Within r2SCAN, W at the Σ11 (113)[1-10] symmetric tilt grain boundary in fcc Rh (substituting for Rh, 2.78 solute atoms per nm²) (remark: the solute's site lies off the boundary plane) is found to have a smallest distance between an tungsten atom and any rhodium atom of 2.62 Å, a W solute Bader net charge of 1.18 e and a solute-induced expansion normal to the boundary (relative to the clean boundary) of 0.02 Å.